Q: What does DFT (PBEsol) give for a vanadium dopant on a Nb site in hexagonal niobium disilicide (V doping level: 11.1%)?
A: The density of states within about 0.4 eV of the Fermi level is 0.343 states/eV per atom.